DFT results

Within LAK on r2SCAN geometries, a Zn atom (bonded to 4 O; 3.63 Å from the defect) at an O vacancy holding one H (charge -1; as H on metal; the missing O was bonded to 2 In, 1 Ga and 1 Zn; nearest metals Zn at 2.1 Å, Ga at 2.2 Å, In at 2.6 Å, Ga at 3.2 Å and In at 3.2 Å) in a-InGaZnO4 (low density, 4.75 g/cc) (remark: such values missed their lab check; a learned potential made the glass; it may ionize in a larger cell; metals trap two of the electrons, and in HSE06 such forms are almost never as stable as charge +1; includes a lasting rearrangement of the glass) is found to have a ⁶⁷Zn NQCC (C_Q) of 40.2 MHz.